SnTe3 (P4/nmm, No. 129) by MS-PBEl (remark: doubtful: it includes the strain energy of another functional's geometry) => formation energy -0.10 eV/atom
U2O2Te (I4/mmm), neutral U vacancy, 25-atom cell, from the pure elements by r2SCAN (remark: doubtful: it includes the strain energy of another functional's geometry) => formation energy 0.60 eV
Mn6FePt (P4/mmm, No. 123), substitutional Os impurity at the Fe site (OsFe), on 1 of 4 sublattice sites by PBEsol (remark: doubtful) => lattice constant a 3.596 Å, lattice constant c 7.101 Å, mean distance from the doped site to its 12 nearest neighbours 2.532 Å, change in volume per atom 1.440 %
KReCl6 (Fm-3m) by LDA => density of states within about 0.4 eV of the Fermi level 0.567 states/eV per atom, spin polarisation near the Fermi level 82.74 %, largest spin moment on one atom 1.305 μB
HfWCr4 (F-43m, No. 216), substitutional Ti impurity at the Cr site (TiCr), on 1 of 16 sublattice sites by HSE06 => substitution energy -1.15 eV
TaCo2Al (Fm-3m, No. 225), substitutional Sn impurity at the Al site (SnAl), on 1 of 8 sublattice sites by r2SCAN => density of states within about 0.4 eV of the Fermi level 0.182 states/eV per atom, spin polarisation near the Fermi level 98.11 %, net spin moment of the cell 17 μB, largest spin moment on one atom 1.218 μB
Hg3S2F2 (I2_13, No. 199), substitutional O impurity at the F site (OF), O doping level: 12.5% by r²SCAN+D4 => net spin moment of the cell 1 μB, largest spin moment on one atom 0.587 μB
BaPtGa (P2_13, No. 198) by PBEsol => volume 26.3 Å³/atom
Y4SeS2 (R-3m, No. 166) by r2SCAN => formation energy -1.91 eV/atom
Mg4Au3In (R-3m, No. 166), (10-10) facet, 5.4 Å thick film by HSE06 (remark: doubtful: the cells may differ in a second way, such as a distortion that only some of them made, so their differences needn't come from the stated change) => work function 3.99 eV
Sc2Se3 (R-3m, No. 166), substitutional Br impurity at the Se site (BrSe) (6-fold site), on 1 of 21 sublattice sites by HSE06+D3(BJ) (remark: doubtful: it includes the strain energy of another functional's geometry) => substitution energy 1.35 eV
ordered La7In0.5Al0.5 (P4/mmm, No. 123), neutral In self-interstitial (In_i), 32-atom host supercell by vdW-DF-cx => density of states within about 0.4 eV of the Fermi level 1.349 states/eV per atom
Ca2Ru3CoB4 (P-4m2), Pd substituting for Ru (site 3 of 3), 1 in 12 by r2SCAN => density of states within about 0.4 eV of the Fermi level 0.393 states/eV per atom
Ba2SrCaO4 (P2/m, No. 10), neutral Ba monovacancy (VBa) (site 1 of 2), 32-atom host supercell by SCAN+rVV10 => calculated widest gap near the Fermi level 2.761 eV, calculated gap between filled and empty levels 0.201 eV
SrTe2 (I4/mcm, No. 140), (100) facet, 10.4 Å thick film by N12-SX => electron affinity 3.26 eV
CaCu4Zn2, (101) thin film, ~8 Å thick, indexed on the ordered crystal's axes, outermost Cu replaced by Au by PBEsol => work function 4.76 eV